Simulation summary

1. In5N4Sb (R3m): r2SCAN volume per atom 19 Å³ per atom
2. Hg2Cd6S7Se (P3m1), -1% biaxial strain in the (11-20) plane: PBEsol volume per atom 25 Å³ per atom
3. Al7InP8 (P-3m1): r2SCAN volume per atom 17 Å³ per atom
4. ScTiTaO6 (P-31c): HSE06 volume per atom 11 Å³ per atom